Calculated properties

Formula	Case	Theory	Remark	Potential energy (relative to the slab at rest and the projectile far away) [eV]
initially bare Si(100), with buckled dimers (p(2×2)), after adding 13.5 F per nm²	one impact of a neutral 25 eV Ar atom, incident along the normal, aimed at a point 0.1 Å from the middle of the widest gap between the top atoms, on a line that passes 1.44 Å from F 0.5 Å below the top and 0.89 Å from Si 3.5 Å below the top, slab at 0 K, at the moment of the greatest force on the projectile	r2SCAN	not checked against measurements; one trajectory, not a mean	14.50
monoclinic-phase HfO2(-111) without adsorbates	one impact of a neutral 35 eV Ar atom, incident along the normal, aimed at a point 0.1 Å from the highest atom, which is O, on a line that passes 0.10 Å from O at the top and 1.82 Å from Hf 0.9 Å below the top, slab at 0 K, at the moment of the greatest force on the projectile	r2SCAN+rVV10 on r2SCAN geometries	not checked against measurements; one trajectory, not a mean	14.71
bare Mo(110)	one impact of a neutral 25 eV H atom, incident along the normal, aimed at a point 0.1 Å from the highest Mo atom, on a line that passes 0.10 Å from Mo at the top and 1.47 Å from Mo 2.1 Å below the top, slab at 0 K, at the moment of the greatest force on the projectile	r2SCAN+rVV10 on r2SCAN geometries	not checked against measurements; one trajectory, not a mean; leaves out the loss to the electrons, which may be larger	24.62
pristine (100)-oriented Si0.5Ge0.5 surface with p(2×2)-ordered asymmetric dimers	one impact of a neutral 25 eV Ar atom, incident along the normal, aimed at a point 0.1 Å from the middle of the widest gap between the top atoms, on a line that passes 0.51 Å from Ge 2.9 Å below the top and 1.52 Å from Ge 4.3 Å below the top, slab at 0 K, at the moment of the greatest force on the projectile	PBEsol on r2SCAN geometries	not checked against measurements; one trajectory, not a mean	14.47
bare Pt(111)	one impact of a neutral 14.3 eV Xe atom, incident at 45° from the normal, on a line that passes 0.88 Å from Pt at the top and 1.29 Å from Pt at the top, slab at 0 K, at the moment of the greatest force on the projectile	RPBE on r2SCAN geometries	not checked against measurements; one trajectory, not a mean	7.86
free sheet of graphene	one impact of a neutral 25 eV Ar atom, incident along the normal, on a line that passes 1.10 Å from C at the top and 1.11 Å from C at the top, slab at 0 K, at the moment of the greatest force on the projectile	RPBE on r2SCAN geometries	not checked against measurements; one trajectory, not a mean	14.06
bare W(100) surface	one impact of a neutral 15 eV He atom, incident along the normal, on a line that passes 1.18 Å from W at the top and 1.79 Å from W at the top, slab at 0 K, at the moment of the greatest force on the projectile	r2SCAN	not checked against measurements; one trajectory, not a mean	6.38
rearranged form of amorphous SiO2 with F	one impact of a neutral 25 eV H atom, incident along the normal, aimed at a point 0.1 Å from the highest Si atom, on a line that passes 0.89 Å from F 0.8 Å above the top and 0.10 Å from Si 0.4 Å below the top, slab at 0 K, at the moment of the greatest force on the projectile	r2SCAN	not checked against measurements; one trajectory, not a mean; a learned potential made the glass	18.68
a-Si3N4 with F and NH after structural rearrangement	one impact of a neutral 50 eV Ar atom, incident along the normal, on a line that passes 1.77 Å from H 0.7 Å above the top and 1.30 Å from N at the top, slab at 0 K, at the moment of the greatest force on the projectile	RPBE on r2SCAN geometries	not checked against measurements; one trajectory, not a mean; a learned potential made the glass	22.63
MoS2 monolayer	one impact of a neutral 5 eV H atom, incident along the normal, aimed at a point 0.1 Å from the highest Mo atom, on a line that passes 1.77 Å from S at the top and 1.80 Å from S at the top, slab at 0 K, at the moment of the greatest force on the projectile	PBEsol on r2SCAN geometries	not checked against measurements; one trajectory, not a mean	4.72